AlN (wurtzite), Ca content 16.7% and Si content 16.7% of cation sites, (0001) film, -3% epitaxial strain, one Al32Ca8Si8N48 SQS supercell, single-domain state / r2SCAN (remark: not checked against measurements; functionals disagree widely) / piezoelectric stress constant e33: 0.13 C/m2
reaction Ti(CH3CH(CH3)O)2* → Ti(CH3CH(CH3)O)(CH3C(CH3)O)* + H* on Si-terminated C54-TiSi2(111) / optB88-vdW//rev-vdW-DF2 (remark: this method puts whole depositions too far uphill) / reaction energy at infinite separation of the adsorbed species: 0.45 eV
the gas-phase dissociative electron attachment e⁻ + MeCp → C5H4⁻ (SMILES [C]1C=CC=C1) + CH3, parent molecule: methylcyclopentadienyl radical / B2GP-PLYP-D3(BJ)//ωB97X-D3(BJ) (remark: not checked against measurements) / thermochemical threshold at 0 K: 2.68 eV
bare Mo(110) surface, surface Mo atom (bonded to 10 Mo, and to O and S of the adsorbate; 0.2 Å above the adsorbate-free surface's top heavy atom) beside reacted SOCl2 (split into S (on Mo), O (on Mo) and 2 × Cl (on Mo)), adsorbate coverage of 0.89 per nm² / r2SCAN on r2SCAN+rVV10 geometries (remark: other products may be lower) / atoms-in-molecules (AIM) charge on Mo in the ground state: 0.48 e / Bader charge on core-ionised Mo, counting the hole's positive charge: 0.05 e
monoclinic hafnium oxide (space group P2_1/c, No. 14), C–F defect pair (C_O–F_i), charge 0, spin 1/2, on the O site with 3 Hf at a mean 2.08 Å, about C1 symmetry, nucleus: Hf with 7 O at 2.09 to 2.27 Å and 1 C at 2.21 Å, 2.21 Å from the atom with the most spin / r2SCAN on HSE06 geometries (remark: a lower, rearranged state exists; the isotropic part lacks core polarization) / Hf-177 isotropic HFCC: -18.7 MHz / axial part (A∥ − A_iso)/2 of the ¹⁷⁷Hf hyperfine tensor: 0.45 MHz
aqueous conversion of [Ce(C4H4O6)(H2O)6]²⁺ (square antiprismatic, singlet, ligand bound by 1 alcohol O and 1 carboxyl O, protonated at alcohol O and carboxyl O) to [Ce(C4H4O6)(H2O)6]²⁺ (capped square antiprismatic, singlet, ligand bound by 1 alcohol O, 1 alcohol OH and 1 carboxyl O, protonated at carboxyl O and coordinated alcohol O), ligand, in any protonation state: L-tartrate / LC-ωPBE-D3(BJ)/SMD//B3LYP-D4 with no outer waters (remark: not checked against measurements) / standard Gibbs free energy change at 25 °C: 11.9 kJ mol⁻¹
Hf-substituted wurtzite AlN (cation-site fraction 12.5%) with compensating cation vacancies (cation-site fraction 4.17%), fully relaxed Al40Hf6N48 supercell, one special quasi-random structure / PBEsol (remark: not checked against measurements) / a-axis lattice parameter: 3.189 Å / c lattice parameter: 4.953 Å
c-indium oxide, Au-for-In substitution, In site with S6 symmetry, charge state +2, free-carrier scattering neglected, defect concentration 1 × 10²⁰ cm⁻³ / r2SCAN + T-matrix and Boltzmann transport (remark: this method missed its lab check on dopants that give free carriers; the defect's scattering is probably a little low) / κph at T = 200 K: 19.8 W/m·K / κph at T = 400 K: 9.03 W/m·K / κph at T = 600 K: 6.09 W/m·K